Computed values

Sn2OFBr (space group Cmme) was studied in SG4, where its theoretical bandgap equals 1.48 eV.